First-principles data

## gaseous Mg(tBu)Cl, name: (tert-butyl)chloromagnesium
ωB97M-V//ωB97X-D3(BJ) results
cation relaxation energy (E_relaxed − E_neutral geometry): -0.72 eV
energy change on structural relaxation of the anion after vertical electron attachment: -0.55 eV

## reaction Mo(Cp)* → Mo* + (Cp)* on Mo(110)
RPBE//rev-vdW-DF2 results
E_a from the adsorbed reactant: 0.11 eV